When the reaction Mg* + Cl* + NH3(g) → Mg(NH2)* + HCl(g) at a top Mg atom (originally bonded to 5 Cl) on MgCl2(10-14) (1.56 nm² cell) is calculated with ωB97M-V//r2SCAN+rVV10 (remark: not checked against measurements), the reaction energy of the ligand's uptake is 0.97 eV.
When the reaction In(CH3)* + F* + Al(CH3)3(g) → In(CH3)2* + AlF(CH3)2(g) at a top In atom (originally bonded to 3 O and 3 F) on fluorinated bixbyite In2O3(111), with 3.4 F per nm² (1.78 nm² cell) is calculated with RPBE//r2SCAN+rVV10 (remark: not checked against measurements; a state may be metastable), the reaction energy of the ligand's uptake is 0.02 eV.
We ran HSE06-D3(BJ)//r2SCAN+rVV10 on the reaction Hf* + NH3(g) → Hf(NH3)* at a top Hf atom (originally bonded to 5 F and 1 O) on am-HfO2 with 6.7 F per nm² of surface (A = 1.19 nm² per surface cell) (remark: not checked against measurements; a state may be metastable; one patch of a glass that a learned potential made; the surface is metastable, as it has a lower form) and found that its reaction energy of the ligand's uptake is -1.43 eV.
When the reaction Mg(Me2amd)* + H(Me2amd)(g) → Mg(Me2amd)2* + H* (on O) (Me2amd = N,N'-dimethylacetamidinate) at a top Mg atom (originally bonded to 5 O) on bare MgO(100) (1.41 nm² cell) is calculated with r2SCAN+rVV10 (remark: not checked against measurements; a state may be metastable), the reaction energy of the ligand's uptake is -0.28 eV.
When the reaction Al* + F* + Al(CH3)3(g) → Al(CH3)* + AlF(CH3)2(g) at a top Al atom (originally bonded to 5 F) on α-AlF3 (11-20) (A = 1.39 nm² per surface cell) is calculated with ωB97M-V//r2SCAN+rVV10 (remark: not checked against measurements), the reaction energy of the ligand's uptake is -0.34 eV.
When the reaction Sn(CH3)3* + F* + CH4(g) → Sn(CH3)4* + HF(g) at a top Sn atom (originally bonded to 5 O and 1 F) on fluorinated (110) surface of rutile SnO2 bearing 9.3 F atoms per nm² (A = 1.29 nm² per surface cell) is calculated with ωB97M-V//r2SCAN+rVV10 (remark: not checked against measurements; a state may be metastable; sensitive to the slab's thickness; the last uptake includes an O atom's return to its site), the reaction energy of the ligand's uptake is 2.77 eV.
We ran HSE06-D3(BJ)//r2SCAN+rVV10 on the reaction Li* + F* + Ga(NMe2)3(g) → Li(NMe2)* + GaF(NMe2)2(g) at a top Li atom (originally bonded to 5 F) on (100)-oriented LiF surface (A = 1.18 nm² per surface cell) (remark: not checked against measurements) and found that its reaction energy of the ligand's uptake is 2.10 eV.
When the reaction Co* + pyridine(g) → Co(py)* (py = pyridine) at a top Co atom (originally bonded to 5 Cl) on CoCl2(10-14) (1.49 nm² cell) is calculated with r2SCAN+rVV10 (remark: not checked against measurements), the reaction energy of the ligand's uptake is -1.29 eV.
We ran rev-vdW-DF2//r2SCAN+rVV10 on the reaction Zr* + F* + HNMe2(g) → Zr(NMe2)* + HF(g) at a top Zr atom (originally bonded to 6 F) on ZrF4(-111) in the β phase (A = 1.80 nm² per surface cell) (remark: not checked against measurements) and found that its reaction energy of the ligand's uptake is 0.77 eV.
We ran HSE06-D3(BJ)//r2SCAN+rVV10 on the reaction Sn(CH3)* + F* + Al(CH3)3(g) → Sn(CH3)2* + AlF(CH3)2(g) at a top Sn atom (originally bonded to 6 F) on (001)-oriented SnF4 surface (A = 1.65 nm² per surface cell) (remark: not checked against measurements; a state may be metastable) and found that its reaction energy of the ligand's uptake is -0.25 eV.
We ran rev-vdW-DF2//r2SCAN+rVV10 on the reaction Si* + F* + Hacac(g) → Si(acac)* + HF(g) at a top Si atom (originally bonded to 3 O and 1 F) on am-SiO2 with 4.1 F per nm² of surface (A = 1.45 nm² per surface cell) (remark: not checked against measurements; a state may be metastable; one patch of a glass that a learned potential made) and found that its reaction energy of the ligand's uptake is 0.55 eV.
When the reaction Ti(hfac)* + Hhfac(g) → Ti(hfac)2* + H* (on O) at a top Ti atom (originally bonded to 5 O) on bare rutile TiO2(110) (1.15 nm² cell) is calculated with r2SCAN+rVV10 (remark: not checked against measurements; a state may be metastable; sensitive to the slab's thickness), the reaction energy of the ligand's uptake is -0.80 eV.
We ran r2SCAN+rVV10 on the reaction LaI* + F* + HI(g) → LaI2* + HF(g) at a top La atom (originally bonded to 9 F) on LaF3(0001) (1.33 nm² cell) (remark: not checked against measurements) and found that its reaction energy of the ligand's uptake is -0.13 eV.
We ran HSE06-D3(BJ)//r2SCAN+rVV10 on the reaction In(HCOO)* + F* + HCOOH(g) → In(HCOO)2* + HF(g) at a top In atom (originally bonded to 6 F) on (01-12)-oriented InF3 surface (A = 1.17 nm² per surface cell) (remark: not checked against measurements; a state may be metastable) and found that its reaction energy of the ligand's uptake is -0.08 eV.
We ran rev-vdW-DF2//r2SCAN+rVV10 on the reaction Al* + F* + Hacac(g) → Al(acac)* + HF(g) at a top Al atom (originally bonded to 3 N and 3 F) on AlN(0001), with three F for every four top Al atoms (A = 1.33 nm² per surface cell) (remark: not checked against measurements; the polar slab has an unscreened field) and found that its reaction energy of the ligand's uptake is -1.87 eV.
We ran RPBE//r2SCAN+rVV10 on the reaction Ga* + NH3(g) → Ga(NH3)* at a top Ga atom (originally bonded to 5 F) on 5-coordinated surface site of GaF3 (01-12) (A = 2.01 nm² per surface cell) (remark: not checked against measurements) and found that its reaction energy of the ligand's uptake is -1.66 eV.